{"formula": "monoclinic ThTa2O7", "sg": "C2/m", "xc": "HSE06 hybrid DFT", "calculated electronic band gap [eV]": 4.3}
{"formula": "rhombohedral La2IrBr", "sg": "R-3m", "xc": "r2SCAN+rVV10", "calculated electronic band gap [eV]": 0.0}
{"formula": "monoclinic RbSrNbSe4", "sg": "P21/m", "xc": "r2SCAN+rVV10", "calculated electronic band gap [eV]": 1.9}
{"formula": "SrUI6", "sg": "C2/c", "xc": "r2SCAN+rVV10", "calculated electronic band gap [eV]": 0.9}
{"formula": "NiIr2Pt", "sg": "Pmm2", "xc": "HSE06 hybrid DFT", "calculated electronic band gap [eV]": 0.0}
{"formula": "monoclinic Tl3UNp2Te6", "sg": "C2/m", "xc": "HSE06 hybrid DFT", "calculated electronic band gap [eV]": 0.9}
{"formula": "monoclinic Ba8In2Ga", "sg": "C2/m", "xc": "r2SCAN meta-GGA", "calculated electronic band gap [eV]": 0.0}
{"formula": "monoclinic RbBa2LaTe4", "sg": "P2/m", "xc": "HSE06 hybrid DFT", "calculated electronic band gap [eV]": 1.6}
{"formula": "tetragonal YbMnO4", "sg": "I41/amd", "xc": "HSE06 hybrid DFT", "calculated electronic band gap [eV]": 2.4}
{"formula": "rhombohedral Zr6CI12", "sg": "R-3", "xc": "HSE06 hybrid DFT", "calculated electronic band gap [eV]": 0.6}
{"formula": "La4Os6O19", "sg": "I23", "xc": "HSE06 hybrid DFT", "calculated electronic band gap [eV]": 0.4}
{"formula": "VFePt14", "sg": "P4/mmm", "xc": "r2SCAN meta-GGA", "calculated electronic band gap [eV]": 0.0}
{"formula": "monoclinic BaNb3O7N", "sg": "Cm", "xc": "HSE06 hybrid DFT", "calculated electronic band gap [eV]": 2.7}
{"formula": "triclinic C14H34CuN4O18S2", "sg": "P-1", "xc": "HSE06 hybrid DFT", "calculated electronic band gap [eV]": 3.8}
{"formula": "trigonal BaFeRhO6", "sg": "P312", "xc": "HSE06 hybrid DFT", "calculated electronic band gap [eV]": 1.8}
{"formula": "Na2ErPuO6", "sg": "R-3", "xc": "HSE06 hybrid DFT", "remark": "4f levels left out", "calculated electronic band gap [eV]": 3.2}
{"formula": "triclinic C22H20CuN4O6", "sg": "P-1", "xc": "HSE06 hybrid DFT", "calculated electronic band gap [eV]": 3.3}
{"formula": "monoclinic Cm2Br5", "sg": "P21/m", "xc": "HSE06 hybrid DFT", "calculated electronic band gap [eV]": 1.2}
{"formula": "orthorhombic CsK2PdO2", "sg": "Pnnm", "xc": "HSE06 hybrid DFT", "calculated electronic band gap [eV]": 1.8}
{"formula": "orthorhombic RbY2AgSe4", "sg": "Cmcm", "xc": "HSE06 hybrid DFT", "calculated electronic band gap [eV]": 2.0}
{"formula": "monoclinic NpO(SO4)", "sg": "C2/c", "xc": "HSE06 hybrid DFT", "calculated electronic band gap [eV]": 2.9}
{"formula": "Ca2ScCrO6", "sg": "P21/c", "xc": "HSE06 hybrid DFT", "calculated electronic band gap [eV]": 1.7}
{"formula": "trigonal KBiCdBr6", "sg": "P-31c", "xc": "HSE06 hybrid DFT", "calculated electronic band gap [eV]": 4.4}
{"formula": "monoclinic K2MgBr6", "sg": "C2/m", "xc": "HSE06 hybrid DFT", "calculated electronic band gap [eV]": 0.0}
{"formula": "monoclinic RbAgYCl5", "sg": "C2/c", "xc": "r2SCAN+rVV10", "calculated electronic band gap [eV]": 3.8}
{"formula": "orthorhombic Na2CdAcF8", "sg": "Pmmm", "xc": "HSE06 hybrid DFT", "calculated electronic band gap [eV]": 0.0}
{"formula": "Y2VO4(AsO4)", "sg": "I-4m2", "xc": "GW (G0W0 from r2SCAN)", "calculated electronic band gap [eV]": 6.0}
{"formula": "orthorhombic Ga(NH3)F3", "sg": "Aem2", "xc": "HSE06 hybrid DFT", "calculated electronic band gap [eV]": 7.7}
{"formula": "tetragonal Na4TiS4", "sg": "P-421c", "xc": "HSE06 hybrid DFT", "calculated electronic band gap [eV]": 3.4}
{"formula": "cubic In3(PO4)2", "sg": "I-43d", "xc": "HSE06 hybrid DFT", "calculated electronic band gap [eV]": 4.5}
{"formula": "orthorhombic ordered LaMg0.25Zn0.75", "sg": "Pmmm", "xc": "r2SCAN meta-GGA", "calculated electronic band gap [eV]": 0.0}
{"formula": "hexagonal Mn2AsTe", "sg": "P-6m2", "xc": "r2SCAN meta-GGA", "calculated electronic band gap [eV]": 0.0}